DFT results

* aminated m-HfO2(001) surface with bridging NH2 and bridging OH coverages of 3.8 and 3.8 nm⁻², respectively, F atom (in C5HF6O2; bonded to C; one of 6 alike) of reacted hexafluoroacetylacetone (enol) (split into C5HF6O2 (on Hf) and H (on O)), coverage 0.95 per nm²: r2SCAN on r2SCAN+rVV10 geometries (remark: the surface is metastable, as it has a lower form; other products may be lower) ground-state QTAIM charge of F -0.67 e, Bader charge on core-ionised F, counting the hole's positive charge 0.07 e, change in adsorbate Bader electron population from the ground state to the core-hole state (overestimates electron transfer) 0.10, highest minus lowest initial-state F 1s core-level shift (CLS) among like atoms 0.27 eV
* F-terminated Si(100)-(2×1) (one F per dimer atom), F atom (in C5H2F6O2; bonded to C; F-C 1.34 Å; one of 3 alike) of reacted hexafluoroacetylacetone (enol) (inserted into a surface Si-Si bond), coverage 0.85 per nm²: r2SCAN on r2SCAN+rVV10 geometries (remark: other products may be lower) ground-state QTAIM charge of F -0.65 e, Bader charge on core-ionised F, counting the hole's positive charge 0.08 e, change in adsorbate Bader electron population from the ground state to the core-hole state (overestimates electron transfer) 0.11, highest minus lowest initial-state F 1s core-level shift (CLS) among like atoms 0.16 eV
* hydroxylated hexagonal La2O3(0001) (10.0 OH/nm²), F atom (in F5W; bonded to W, and to La of the surface) of the adsorbed product of the step O-H* + WF6 → O-WF5* + HF, coverage 0.83 per nm²: r2SCAN on r2SCAN+rVV10 geometries (remark: one of several forms of this termination; the surface is metastable, as it has a lower form; the product may have lower forms) ground-state QTAIM charge of F -0.74 e
* Ge(100)-p(2×2) (clean, buckled dimers), F atom (bonded to W; one of 5 alike) of intact adsorbed WF6, coverage 0.78 per nm²: r2SCAN on r2SCAN+rVV10 geometries (remark: partly dissociated, with a bond stretched by over 18%; less sure, as electrons probably drifted into a level that the hole pulls down) Bader charge on core-ionised F, counting the hole's positive charge 0.03 e, change in adsorbate Bader electron population from the ground state to the core-hole state (overestimates electron transfer) 0.33